Computed values

Task: estimate the PBEsol result for a (100) film of TiGeSb (about 7 Å thick, with Bi for the outermost Sb).
Answer: mean distance to the nearest neighbour 2.691 Å, height between the outermost atoms 5.848 Å and distance from a replaced site to the nearest atom of the rest of the film 2.974 Å

Task: estimate the rVV10 result for a sheet of PbO in P4/nmm, tetragonal (2-layer).
Answer: mean distance to the nearest neighbour 2.361 Å, height between the outermost atoms 7.497 Å and mean spacing of the layers 5.081 Å

Q: What does PBE give for ZnHg₂S₂Se(11-20) surface in P3m1, trigonal (4.2 Å thick film)?
A: The mean distance to the nearest neighbour is 2.420 Å, the distance between the film's outermost nuclei is 2.781 Å and the shortest distance between two atoms is 2.270 Å.

Task: estimate the PBE result for Nb₂C(11-20) surface in P-3m1, trigonal (7.8 Å thick film).
Answer: mean distance to the nearest neighbour 2.122 Å, distance between the film's outermost nuclei 6.101 Å and shortest distance between two atoms 2.085 Å

Q: What does PBE+D3(BJ) give for a sheet of InSbSeTe₂ in R3m, rhombohedral (3-layer)?
A: The mean distance to the nearest neighbour is 2.931 Å, the height between the outermost atoms is 26.05 Å and the mean spacing of the layers is 9.630 Å.

Task: estimate the PBEsol result for MoSi2-type Au₂Al(001) surface in I4/mmm, tetragonal (8.8 Å thick film).
Answer: mean distance to the nearest neighbour 2.723 Å and shortest distance between two atoms 2.684 Å

Task: estimate the PBEsol result for the (311) surface of AuGe2 in Fm-3m (7.5 Å film).
Answer: mean distance to the nearest neighbour 2.592 Å, distance between the film's outermost nuclei 6.054 Å and shortest distance between two atoms 2.492 Å

Task: estimate the PBE result for NiCoAs₂(001) surface in Pnnm, orthorhombic (7.2 Å thick film).
Answer: mean distance to the nearest neighbour 2.327 Å, distance between the film's outermost nuclei 5.765 Å and shortest distance between two atoms 2.262 Å

Task: estimate the PBE result for a (110) film of V₂CB (t_film ≈ 8 Å, surface ∥ parent {100}_cubic, outermost V → Nb).
Answer: mean distance to the nearest neighbour 2.085 Å, height between the outermost atoms 7.029 Å and distance from a replaced site to the nearest atom of the rest of the film 2.082 Å

Task: estimate the PBE result for TaSiC₂(11-20) surface in P6₃mc, hexagonal (6.4 Å thick film).
Answer: mean distance to the nearest neighbour 1.906 Å, distance between the film's outermost nuclei 5.007 Å and shortest distance between two atoms 1.806 Å

Q: What does PBE give for NbTiCN(11-20) surface in R3m, rhombohedral (7.7 Å thick film)?
A: The mean distance to the nearest neighbour is 2.075 Å, the distance between the film's outermost nuclei is 6.227 Å and the shortest distance between two atoms is 1.985 Å.

Task: estimate the PBEsol result for PtVSi(110) surface in F-43m, cubic (10.2 Å thick film) (remark: doubtful).
Answer: mean distance to the nearest neighbour 2.442 Å, distance between the film's outermost nuclei 8.220 Å and shortest distance between two atoms 2.359 Å